Simulation summary

At the HSE06 hybrid DFT level, Ag2ZnSiSe4 in P1 shows a theoretical Eg of 1.4 eV. At the DFT-LDA level, RuCu₃ in Pmmm shows an electronic DOS in a window of about ±0.2 eV centered on the Fermi energy of 0.643 states/eV per atom and an average electron speed at the Fermi level of 4.304 10⁵ m/s. According to DFT (PBE), In₂GaAlP₄ in P3m1 (same cell size and shape as In₂GaAlAs₄) has a nearest-neighbor distance averaged over all atoms of 2.543 Å and an average nearest-neighbor distance at the 4-coordinate P site of 2.584 Å. According to PET-OMAD-S (machine-learned potential), B2 ScAl (+2.4% biaxial strain parallel to (001), zero out-of-plane strain) (remark: without LO-TO splitting) has a maximum zone-center phonon frequency (no LO-TO splitting) of 271 cm^-1. According to PET-MAD-S 1.6 (machine-learned potential), Au₄Li in R3̄m has a GH of 23.20 GPa, an E_VRH of 64.71 GPa, an elastic constant C11 of 161.1 GPa, an elastic constant C12 of 103.0 GPa, an elastic constant C13 of 71.61 GPa and an elastic constant C33 of 127.1 GPa. According to DFT (PBEsol), Si₂As₂O in Cmc2₁ (biaxially strained by -0.75% in the (100) plane) has a theoretical Eg of 1.0 eV. At the PET-MAD-S 1.6 (machine-learned potential) level, AlSc₃O₆ in R3 shows a cell volume per atom of 11 Å3/atom. According to DFT (PBEsol), CoRuSi₄ in P4/mmm has a ΔHf of -0.5 eV/atom. At the DFT-LDA level, LaScSi₂O₇ in C2 (same cell size and shape as LuScSi₂O₇) shows a theoretical Eg of 4.8 eV. At the rev-vdW-DF2 level, Ni2OSBr2 in Pmm2 shows an electronic DOS in a window of about ±0.2 eV centered on the Fermi energy of 0.478 states/eV per atom, a spin polarization P close to the Fermi level of 16.47 % and a maximum local spin moment of 0.372 μ_B. According to r2SCAN meta-GGA, BaSrHf₂O₆ in P4/mmm (biaxially strained by +1.5% in the (001) plane) (remark: doubtful) has an elastic strain energy of 7.337 meV atom⁻¹. According to DFT (PBE), InGaAsSb in R3m (biaxially strained by +2.4% in the (0001) plane) has a cell volume per atom of 31 Å3/atom. According to PBE+D3, Sb₂STe₂ in R3m has a ΔHf of -0.1 eV/atom. At the r2SCAN meta-GGA level, SnPdS₂ in Imma shows a cell volume per atom of 22 Å3/atom. At the DFT (PBEsol) level, zinc oxide (ZnO) (uniaxially strained by +1.5% along [112̄0]) shows a theoretical Eg of 0.7 eV. Measurements on unstrained ZnO (wurtzite, P63mc) find a band gap of 3.37 eV (bulk). According to r2SCANh, Ca₃AsP in Pm3̄m has a theoretical smallest direct gap of 1.065 eV. According to DFT (PBE), In2NP in P3m1 has a cell volume per atom of 21 Å3/atom. According to SevenNet-l3i5 (machine-learned potential), CsSrFe4As4 in C2/m has a B0 of 64 GPa. At the TPSS level, Ti3TaSi4 in Pmmm shows an electronic DOS in a window of about ±0.2 eV centered on the Fermi energy of 0.570 states/eV per atom. At the DFT (PBEsol) level, SnGe in P6₃mc (uniaxially strained by +2.4% along [0001], zero transverse strain) shows an electronic DOS in a window of about ±0.2 eV centered on the Fermi energy of 0.060 states/eV per atom. According to DFT-LDA, Sr₂TiSnO₆ in I4/m (uniaxially strained by +1.5% along [001]) has a me* of 0.57 mₑ. According to DFT (PBEsol), Mn3SnC in Pm-3m (-2% biaxial strain in the (001) plane) has a net magnetization of 0.6 μ_B/atom. In experiments on unstrained Mn3SnC (perovskite, Pm-3m), the saturation moment per atom is 0.42 μB (ferromagnetic, per Mn atom). According to PET-OMat-S (machine-learned potential), a 2D slab of chromium disulfide (CrS₂) (remark: without LO-TO splitting) has a maximum zone-center phonon frequency (no LO-TO splitting) of 504 cm^-1. At the DFT (PBEsol) level, InGaN₂ in P3m1 (uniaxially strained by +1.5% along [11̄00]) (remark: doubtful: the gap is so narrow that the bands may be inverted) shows a hole eff. mass (directional harmonic avg.) of 0.125 mₑ. At the HSE06 hybrid DFT level, Hg₄SSe₂Te in P3m1 shows a theoretical Eg of 0.0 eV. At the DFT (PBEsol) level, Fe₇NiB₄ in Amm2 shows a theoretical Eg of 0.0 eV. According to GW (G₀W₀@PBE), Cu₂InGaO₄ in P3̄m1 has a theoretical smallest direct gap of 2.062 eV. At the rigid-ion Morse (force field) level, BaSrZr2O6 in Amm2 (remark: doubtful) shows a cell volume per atom of 15 Å3/atom. According to DFT (PBEsol), PbAl₂HfO₆ in P4/mmm has a theoretical Eg of 2.3 eV. At the DFT (PBEsol) level, a 2D slab of HfSTe (remark: without LO-TO splitting) shows a maximum zone-center phonon frequency (no LO-TO splitting) of 309 cm^-1. At the LAK level, GaAl7P8 in Pm (+1% uniaxial strain along [010]) (remark: doubtful) shows a me* of 0.34 mₑ. According to rev-vdW-DF2, TaReTe₄ in P3̄m1 (at 6 gigapascals) has an electronic DOS in a window of about ±0.4 eV centered on the Fermi energy of 0.776 states/eV per atom.